DFT results

| crystal | space group | system | theory | remark | result | experiment |
|---|---|---|---|---|---|---|
| HfTa2O6 | I4/mmm | (100) surface, 7.1 Å film | revPBE | - | electron work function 2.6 eV | - |
| ThReB4 | Cmmm | (010) surface, 9.5 Å film | r2SCAN meta-GGA | - | average nearest-neighbor distance ⟨d_NN⟩ 2.026 Å; geometric slab thickness excluding atomic radii 8.567 Å; shortest interatomic distance d_min 1.753 Å | - |
| ordered SnS₁.₅Se₀.₅ | R3̄m, no. 166 | - | r2SCAN meta-GGA | - | c44 26.27 GPa; ν (Hill average) 0.233; isotropic aggregate V_P 4.160 km s⁻¹; transverse elastic wave velocity in the polycrystal 2.456 km s⁻¹; Debye temperature derived from elastic moduli 278.7 K | - |
| ordered In₀.₇₅Ga₀.₂₅Sb | P4̄3m, no. 215 | - | DFT-LDA | - | average volume per atom 32 Å^3/atom | - |
| C₅Ge₃ | P4̄3m, no. 215 | - | GFN1-xTB (tight binding) | - | hole effective mass m_h* harmonically averaged over directions 0.578 m0; G_VRH 142.4 GPa; Young's modulus E in the Hill approximation 350.0 GPa; maximum phonon frequency at Γ (simulation cell) 825.2 cm⁻¹; enthalpy of mixing ΔH_mix with respect to pure Fd3̄m carbon and Fd3̄m germanium 1171 meV atom⁻¹; ν (Hill average) 0.229 | - |
| Bi₃SbSe₃Te₃ | P1, no. 1 | Pb_Bi defect (site 1 of 3), 1-in-9 replacement | r2SCAN+D3(BJ) | doubtful | substitutional energy 0.0 eV | - |
| θ-Al2Cu | I4/mcm | (100) surface, 5.9 Å film | PW91 | doubtful: it includes the strain energy of another functional's geometry | surface energy per unit area 1.2 J/m2 | - |
| Sn4SSe5Te2 | P3m1 | - | PBE+D3(BJ) | - | density of states within about 0.4 eV of the Fermi energy 0.280 states/eV per atom | - |
| Bi3Sb3Se4S2 | P3m1 | neutral Sb vacancy (site 3 of 3), 36-atom cell | rev-vdW-DF2 | - | density of states within about 0.4 eV of the Fermi energy 0.304 states/eV per atom | - |
| Pb2SnBr2I4 | P3m1 | neutral Pb vacancy (next to 3 Br and 3 I), 36-atom cell, from the pure elements | PET-OMat-S+D3(BJ) (machine-learned potential) | - | energy of formation 3.4 eV | - |
| half-Heusler NiSbSc | F4̄3m, no. 216 | (110)-oriented surface, 10.7 Å slab | PBE0 | - | ionization energy 4.2 eV | - |
| Bi₂Sb₂SeTe₅ | Pm, no. 6 | 2D slab, 3-layer slab | rVV10 | - | theoretical direct gap E_g,dir 0.288 eV | - |
| HfO₆Sr₂Ti | I4/m, no. 87 | (100)-oriented surface, 5.6 Å slab | DFT (PBEsol) | - | CBM depth below vacuum 1.8 eV | - |
| bcc Fe | Im3̄m, no. 229 | - | DFT (PBEsol) | doubtful | c12 172.5 GPa; c44 126.7 GPa | C12 141 GPa (α, single crystal), C44 116 GPa (α (ferrite), single crystal) |
| MnNiAgGa | P4mm | (110) surface, 6.1 Å film | DFT (PBE) | - | density of states within about 0.2 eV of the Fermi energy 0.677 states/eV per atom; spin polarisation of the electronic states near the Fermi level -31.57 %; maximum spin magnetic moment on a single atom 3.829 μB | - |
| ordered Zr₀.₅Ti₀.₅Si | Pmc2₁, no. 26 | (010)-oriented surface, 5.1 Å slab | DFT-LDA | - | electron work function 4.1 eV | - |
| AsKNa₂O₄ | I4̄2m, no. 121 | (100)-oriented surface, 5.7 Å slab | DFT (PBEsol) | - | ionization energy 5.9 eV | - |
| Br₄Cd₃Cl₂ | P1̄, no. 2 | 2D slab, 1 monolayer | PET-OMat-S+D3(BJ) (machine-learned potential) | - | energy of cleavage 0.2 J/m2 | - |
| CoMoTa₂ | Fm3̄m, no. 225 | (110)-oriented surface, 8.9 Å slab | DFT (PBE) | - | surface energy per unit area 2.5 J/m2 | - |
| SiGe | P-3m1 | (11-20) surface, 9.9 Å film, hydrogen-capped | DFT (PBE) | - | ionization energy 4.6 eV | - |
| ordered AlSe₀.₇₅S₀.₂₅ | P3m1, no. 156 | Ge_Al defect (site 3 of 4), 1-in-16 replacement | SCAN | doubtful | total spin moment m_s of the cell 0.111 μB; maximum spin magnetic moment on a single atom 0.005 μB | - |
| ordered GeSe₀.₅Te₀.₅ | P2₁/m, no. 11 | 2D slab, 1 monolayer | rev-vdW-DF2 | - | energy of cleavage 0.5 J/m2 | - |
| diamond cubic Sn | - | V_Sn⁰ defect, 32-atom simulation cell, with respect to the elemental phases | GFN1-xTB (tight binding) | - | energy of formation 1.4 eV | Sn (I41/amd): vacancy formation energy 11.8 kcal/mol |
| Pt3Rh5 | I4/mmm | - | DFT (PBE) | - | average volume per atom 15 Å^3/atom | - |
| MgSnO3 | R32 | - | HSEsol | - | theoretical bandgap energy 3.6 eV | MgSnO3 (phase not stated): optical gap 3.38 eV (film, direct allowed, spray-deposited from 1:1 Mg:Sn solution, annealed at 500 C, Tauc plot) |
| fcc Ir | Fm3̄m, no. 225 | (001)-oriented surface, 11.5 Å slab | DFT (PBEsol) | - | surface energy per unit area 3.2 J/m2 | - |
| CGeSi₂ | P3m1, no. 156 | - | r2SCAN meta-GGA | - | density of states within about 0.4 eV of the Fermi energy 0.181 states/eV per atom | - |
| AlBN2 | P3m1 | (11-20) surface, 7.1 Å film | DFT (PBEsol) | - | ionization energy 5.0 eV | - |
| Al₇Mg | R3̄m, no. 166 | - | DFT (PBEsol) | - | unit-cell edge length a 2.885 Å; unit-cell parameter c 56.11 Å; density 2.626 g/cc; average nearest-neighbor distance ⟨d_NN⟩ 2.839 Å; shortest interatomic distance d_min 2.832 Å | - |
| hexagonal close-packed Re | - | (112̄0)-oriented surface, 11.0 Å slab | EAM (force field) | - | surface energy per unit area 2.9 J/m2 | - |
| ordered MoS₁.₅Se₀.₅ | P2₁/m, no. 11 | 2D slab, 1 monolayer | rev-vdW-DF2 | - | electron effective mass 0.53 m0 | - |
| rock-salt LaAs | Fm-3m | (110) surface, 10.9 Å film | PBE+D3(BJ) | - | electron work function 3.3 eV | - |